DFT results

monoclinic InGa$_{2}$AlO$_{6}$ (No. 15), (001) surface, d$_{slab}$ = 7.8 Å; HSE06 hybrid DFT; electron affinity: 4.34 eV
perovskite CaPbO$_{3}$, (001) surface, d$_{slab}$ = 5.7 Å; MS0; electron affinity: 3.97 eV
YInI$_{6}$, neutral missing yttrium atom in a sheet, 32-atom supercell; r2SCAN+D3(BJ); electron affinity: 5.60 eV
monoclinic ScAgF$_{4}$ (No. 14), (110) surface, d$_{slab}$ = 9.7 Å; AM05; electron affinity: 4.00 eV
monoclinic HfPtSe$_{2}$Te$_{2}$ (No. 8), nanosheet, 1-layer; BEEF-vdW (remark: doubtful); electron affinity: 4.93 eV
monoclinic K$_{3}$BP$_{2}$ (No. 15), (110) surface, d$_{slab}$ = 12.3 Å; r2SCAN+D3(BJ); electron affinity: 1.13 eV
monoclinic TiGa$_{2}$F$_{8}$ (No. 12), (010) surface, d$_{slab}$ = 6.9 Å; r2SCAN meta-GGA; electron affinity: 4.48 eV
cubic Ba$_{2}$MgSeO$_{6}$ (No. 225), (110) surface, d$_{slab}$ = 8.4 Å; r2SCAN meta-GGA; electron affinity: 4.19 eV
orthorhombic Ca$_{2}$ZrO$_{4}$ (No. 55), (010) surface, d$_{slab}$ = 19.6 Å; DFT-LDA; electron affinity: 1.77 eV
monoclinic Al$_{2}$NP (No. 8), (010) surface, d$_{slab}$ = 8.7 Å; HSE06 hybrid DFT; electron affinity: 3.81 eV
brookite (TiO$_{2}$), (010) surface, d$_{slab}$ = 4.6 Å; HSE06 hybrid DFT; electron affinity: 4.24 eV; vs expt.: TiO2 (phase not stated): electron affinity = 4.2 eV (approximate, solar cell photoanode)
rhombohedral YAlCO (No. 166), (11$\bar{2}$0) surface, d$_{slab}$ = 3.4 Å; N12; electron affinity: 1.88 eV
InGa2As2Sb (I-4m2), (100) surface, 8.4 Å film; DFT (PBEsol); electron affinity: 4.09 eV
CsCuS (Cmcm), (100) surface, 5.3 Å film; r2SCAN+SOC; electron affinity: 0.44 eV
LiO2 (Pbca), (001) surface, 11.0 Å film; DFT-LDA; electron affinity: 4.76 eV
monoclinic K$_{2}$VBr$_{6}$ (No. 12), (110) surface, d$_{slab}$ = 11.7 Å; HSE06 hybrid DFT; electron affinity: 5.17 eV
rhombohedral PbZnTe$_{2}$ (No. 160), nanosheet, N = 3 layers; sX-LDA (remark: doubtful); electron affinity: 4.49 eV
trigonal ordered InTe$_{0.5}$Se$_{0.5}$ (No. 164), nanosheet, 1-layer; DFT-LDA (remark: doubtful); electron affinity: 4.51 eV
NiTaO4 (I41md), (110) surface, 7.0 Å film; N12-SX; electron affinity: 6.49 eV
cubic Cu$_{2}$O (No. 224), (311) surface, d$_{slab}$ = 6.4 Å; HISS; electron affinity: 3.46 eV; vs expt.: Cu2O (cuprite, Pn-3m): electron affinity = 3.1 eV (300 K, approximate value)
orthorhombic KTlSe$_{3}$ (No. 36), (110) surface, d$_{slab}$ = 12.0 Å; HISS+SOC; electron affinity: 3.56 eV
Ag2InGaTe4 (I-42m), (100) surface, 15.7 Å film; r2SCAN+D3(BJ)-ATM; electron affinity: 4.05 eV
triclinic PdSeICl (No. 2), nanosheet, 1-layer; rev-vdW-DF2; electron affinity: 5.19 eV
scheelite-type RbO$_{4}$I, (001) surface, d$_{slab}$ = 12.9 Å; SCAN; electron affinity: 4.73 eV